ωB97M-V//ωB97X-D3(BJ) predicts that cleavage of free GeCl2(PH3)⁺ into GeCl2 and PH3 with the charge remaining on GeCl2 (remark: not checked against measurements) has a dissociation energy at 0 K of 1.81 eV.
ωB97M-V//ωB97X-D3(BJ) gives gaseous Zr(NH2) (name: amidozirconium) (remark: not checked against measurements; a ground state's spin is unsure) a vertical ionization potential of 6.08 eV, an IP_ad of 6.07 eV and an adiabatic electron affinity (EA_a) of 0.43 eV.
LAK ΔSCF on r2SCAN geometries gives an O atom (of a hydroxyl; neighbours Ga at 1.78 Å (which has 4 O); H at 0.978 Å; 0.98 Å from the defect) at interstitial H (charge -1; as a hydroxyl; nearest metals Ga at 2.4 Å, Ga at 2.7 Å, Ga at 2.8 Å, Ga at 2.9 Å and Ga at 3.1 Å) in amorphous form of Ga2O3 (remark: a learned potential made the glass; metals trap two of the electrons, and in HSE06 such forms are almost never as stable as charge +1; without the cell's charged background, about 0.2 eV higher per unit of positive charge) an O 1s XPS binding energy shift vs. the mean over O atoms in the defect-free film of -0.04 eV.
PBE0-D3(BJ)/SMD//B3LYP-D4 predicts that the aqueous cleavage of the Si-Si bond of SiH2(OH)-SiF3 (a cluster model of silicon) by water (3 further explicit waters, in pure water, associative path) (remark: this method missed its lab check; the change with temperature is unreliable) has a log10 of the reaction rate per bond in 1/s from the Eyring equation for pure water at 80 °C of 3.7 and a log10 of the reaction rate per bond in 1/s from the Eyring equation for pure water at 160 °C of 3.9.
ωB97M-V//ωB97X-D3(BJ) gives the gas-phase dissociation Ni(allyl)2⁺ → Ni(allyl)⁺ + allyl (remark: not checked against measurements; the double hybrid and the other functionals disagree) a dissociation energy at 0 K of 2.68 eV.
r2SCAN meta-GGA gives an extra Mo atom in amorphous SiOₓ with x = 1.5 (charge 0, mean over cells' lowest sites) (remark: the glass is a bond-switching model) a net spin moment of 0 Bohr magnetons.
r2SCAN meta-GGA predicts that RuAl [Pm-3m] (under a constant hydrostatic pressure of 4 GPa, in shear on (110) along [001], other stresses relaxed, stress and strain counted from the hydrostatic state) (remark: run without spin, though a magnetic state lies lower at the highest stress; past the first instability in r2SCAN) has a true (Cauchy) shear stress when sheared by 21% of 20.0 GPa, a true (Cauchy) shear stress when sheared by 24.5% of 20.0 GPa, a true (Cauchy) shear stress when sheared by 28% of 19.7 GPa and a true (Cauchy) shear stress when sheared by 31.5% of 19.4 GPa.
rev-vdW-DF2 predicts that Ti(NH2)Br3(a) → Ti(NH2)Br2(a) + Br(a) on TiN(100)-N/Ti has a titanium-bromine distance in the activated complex (bond being broken) of 3.98 Å, an abs(ν_imag) at the TS, rigid slab of 28 cm⁻¹, a net Bader charge of the adsorbate at the transition state of -0.81 e and a zero-point vibrational energy correction to the forward reaction barrier of -0.02 eV.
HSE06-D3//r2SCAN+rVV10 gives BCl3 adsorbed on Si(100)-(2×1), with one Cl on each dimer atom (coverage 0.85 per nm², intact) (remark: not checked against measurements) an E_slab+ads − E_slab − E_ads,free of -0.30 eV.
HSE06 hybrid DFT predicts that a substitutional P impurity at the N site (PN) in wurtzite GaN [P63mc] (charge +1, spin 1/2, about C1 symmetry, nucleus: P with 4 Ga at 2.23 to 2.29 Å, part of the defect and with the most spin) has a Voronoi spin population of the atom of 0.351 electrons, an atomic s spin population ρs (PAW sphere) of 0.005 electrons, a p contribution to the site's PAW-sphere spin magnetisation of 0.224 electrons and a d-projected spin magnetization within the atom's PAW sphere of 0.002 electrons.
B2GP-PLYP-D3(BJ)//ωB97X-D3(BJ) gives the gas-phase dissociative electron attachment e⁻ + BMe2(NEt2) → BMe(NEt2)⁻ + CH3 (remark: not checked against measurements) a thermochemical onset at 0 K of 4.46 eV.
rev-vdW-DF2 predicts that CHC(O)CHCO adsorbed on the Co(0001) surface has a net Bader charge of the adsorbate of -1.56 e, a ΔΦ_ads at an area of 0.85 nm² per adsorbate of -0.07 eV and a harmonic ν_max of the adsorbate of 3030 cm⁻¹.